Experiment gives Na3Sb (P63/mmc) a band gap of 1.1 eV (hexagonal, Na3As type, n-type). Within GW (G₀W₀@PBE), hexagonal sodium antimonide is found to have a calculated Eg of 1.02 eV.
cristobalite-like boron phosphate (16 GPa) was studied in r²SCAN, where its calculated Eg (direct) equals 9.605 eV.